Calculated properties

Task: estimate the r²SCAN on PBEsol geometries result for amorphous Ni54Al36O10 (melt-quenched) (remark: its elements have begun to separate, so it may depend on the cell's size; a learned potential made the glass).
Answer: Fermi-level density of states 0.54 states/(eV atom)

Q: What does PBEsol on HSE06 geometries give for the Ga_Mg–V_Mg complex in magnesium oxide MgO (charge state +2, total spin 3/2, approximate point group C2v)?
A: The total spin population on the Ga atoms is 0.00 electrons, the total spin population on the Mg atoms is -0.04 electrons and the total spin population on the O atoms is 3.04 electrons.

Q: What does DD-RSH-CAM give for Mg_i in orthorhombic Sb2Se3 (Pnma) (remark: a further charge may be stable; a lower state may be missing; this method missed its lab check)?
A: The maximum stable charge state is 2 e.

Task: estimate the harmonic transition-state theory on rev-vdW-DF2 result for the reaction Ru(C2H5)Cp(CO)2* → Ru(C2H5)Cp(CO)* + CO* on Ru(10-15) precovered with 4.1 C2H5 per nm² (cell cross-section 1.69 nm^2) (remark: this method missed its lab check on clean surfaces' barriers; any barrier to entering the layer is left out; may be too fast, as any rise to the separated fragments isn't counted).
Answer: base-10 logarithm of the reaction probability per incident gas molecule at 300 °C, if not blocked by the layer 0.0

Q: What does r²SCAN+rVV10 give for the reaction P-O + CH3OH → P-OCH3 + H-O of one molecule with one P-O bond in P-doped silica glass (PSG, atomic P/Si = 1/8, Si32P4O74 supercell) (in the pre-reaction complex at a representative 1.56 Å P–O bond, attacked P coordinated by 4 O, leaving O by 1 P and 1 Si at 144° to the bond) (remark: the glass is a bond-switching model)?
A: The P–O distance (attacked atom to leaving atom) is 1.55 Å, the r(P_attacked–O_molecule) is 3.69 Å, the internuclear distance r from the transferred H to the O of the attacking molecule is 0.98 Å and the distance between the leaving O and the transferred H is 4.19 Å.

Task: estimate the r²SCAN+rVV10 on rev-vdW-DF2 geometries result for an ordered monolayer of the aminosilane C15H35NSi (O-H* + R-SiMe2(NMe2) → O-SiMe2R* + HNMe2, R = undecyl) on 4H-SiC(0001), with one OH on each top Si atom (2.44 molecules per nm², 1 per cell) (remark: this kind of calculation missed its lab check; on the hexagonally stacked one of this polytype's two terraces; such changes were mostly too negative; the uncoated slab has two close forms, which differ in work function).
Answer: ΔΦ (vacuum level shift, no band bending) -0.20 eV

Q: What does r²SCAN+rVV10 give for a surface Cu atom (bonded to 9 Cu, and to N of the adsorbate; 0.2 Å above the adsorbate-free surface's top heavy atom) beside intact adsorbed As(NMe2)3 on clean Cu(111) surface (surface coverage 1.14 nm⁻²)?
A: The minimum bond distance r_min(Cu–Cu) is 2.51 Å, the longest Cu–Cu bond length is 2.62 Å and the Cu–N bond length to the adsorbate is 2.19 Å.

Task: estimate the DFT-r2SCAN result for interstitial O near the interface of amorphous La2O3 on amorphous SiO2 (4.8 Å into the amorphous SiO2 from interface 2, bonded to 1 O + 1 Si at charge 0, bonded to 2 Si at charge -2) (remark: one site in one model; shallow levels aren't counted; includes a wider rearrangement of the stack; the defect moves or rebonds away from this site; its depth differs with its charge).
Answer: stable charge state across the a-La2O3 band gap -2 e

Task: estimate the r²SCAN-D4/SMD//B3LYP-D4 result for Ta-O cleavage by aqueous HO2⁻ (O-O bond preserved) in a TaO(OH)2-OTaO(OH)2 cluster representing Ta2O5 (microsolvated by 3 extra waters, 1 mol/L etchant, metal binds the entering ligand first) (remark: this method missed its lab check; the change with temperature is unreliable; the metal has fewer neighbors than in many solids, so may react far more easily than its film; the metal may hold too few waters; ωB97M-V's barriers on metals are below measured ones; forms with a further bridge, which can be much lower, were left out).
Answer: common logarithm of the transition-state theory (TST) rate per bond per second in 1 molar etchant at 80 °C 2.7

Task: estimate the optB88-vdW//rev-vdW-DF2 result for Me-amd adsorbed on Si-terminated NiSi2(111) precovered with 5.2 Cl per nm² (1.15 nm² cell, Me-amd: N,N'-dimethylacetamidinate) (remark: the same calculation in rev-vdW-DF2 missed its lab check on clean surfaces).
Answer: formation energy referenced to gas-phase CH4, NH3 and H2 2.38 eV and shift in adsorption energy vs. the clean surface (positive if weaker) -0.51 eV

Q: What does binary-encounter-Bethe (BEB) theory on G0W0 levels//ωB97X-D3(BJ) give for gaseous BiH2 (name: bismuth dihydride) (remark: this method missed its lab check)?
A: The peak electron-impact total ionization cross section (TICS) is 6.33 Å².

Task: estimate the r²SCAN+rVV10 result for a bilayer of H-MoSTe (Te-Mo-S from the bottom) on MoSe2 sliding from AbA BcB to AbA CaC stacking (sites lettered from the bottom, anions in capitals, strained to a common lattice) (remark: not checked against measurements).
Answer: unit-cell parameter 3.325 Å, in-plane biaxial strain of the MoSe2 layer 0.69 %, biaxial strain of the H-MoSTe (Te-Mo-S from the bottom) layer -0.73 %, magnitude of the electrostatic potential step across a lone H-MoSTe layer on this lattice 1.536 V, shift in the vacuum electrostatic potential step, Δ(V_above − V_below) 71.9 mV and switchable 2D polarization (half the absolute change in out-of-plane dipole moment per unit area) 0.318 pC/m

Q: What does rev-vdW-DF2 give for the band of the Si-O stretch of OH bonded to Si (one mode per cell) at the reacting site after the step B-O-H* + Hf(NMe2)4 → B-O-Hf(NMe2)3* + HNMe2 (earlier: BCl3 binds at O-H and loses Cl as HCl, then H2O replaces the grafted group's Cl with OH, releasing HCl (twice)) on α-cristobalite SiO2(101) with 4.9 single silanols per nm² (1.6 nm² cell) (remark: not checked against measurements; the product may have lower forms)?
A: The per-cell infrared absorption intensity for light polarized normal to the surface is 180 km/mol.

Task: estimate the r²SCAN molecular dynamics result for the N knock-on in BN (hexagonal BN structure, bonded to 3 B, 192-atom cell at 0 K, at r2SCAN+rVV10's lattice, kicked about 3° off [-1010], 3° from pointing at a bonded neighbour, on a line that passes 0.1 Å from the B atom 1.4 Å ahead).
Answer: peak displacement of the struck atom (42.8 eV recoil) 1.03 Å, peak displacement of the struck atom (51.4 eV recoil) 1.30 Å, peak displacement of the struck atom (61.6 eV recoil) 1.39 Å, peak displacement of the struck atom (74 eV recoil) 1.45 Å, peak displacement of the struck atom (81 eV recoil) 1.53 Å and peak displacement of the struck atom (88.7 eV recoil) 1.60 Å

Task: estimate the harmonic transition-state theory on r²SCAN+rVV10//rev-vdW-DF2 result for HCHO* decomposition to CH2* and O* on the (110) face of molybdenum carrying 2.3 acetylacetonate groups per square nanometer (1.75 nm² cell, acac: acetylacetonate) (remark: the same calculation in rev-vdW-DF2 missed its lab check on clean surfaces' barriers; the layer rearranges into a lower form than its reference; the layer has a lower arrangement that the search missed).
Answer: log10 of the reverse rate constant in s⁻¹ at 300 °C, per site at unit coverages -8.0

Task: estimate the r²SCAN+rVV10//rev-vdW-DF2 result for the reaction ScCp3* → Sc(cyclo[CCHCHCHCH])Cp2* + H* on Al/Sc-terminated Al3Sc(111) precovered with 6.9 H per nm² (cell cross-section 2.03 nm^2) (remark: the same calculation in rev-vdW-DF2 missed its lab check on clean surfaces' barriers; the surface itself rearranges; the search may have missed a lower arrangement of the layer; any barrier to entering the layer is left out; only an estimate, as no saddle converged).
Answer: ETS relative to the gas-phase reactant -0.23 eV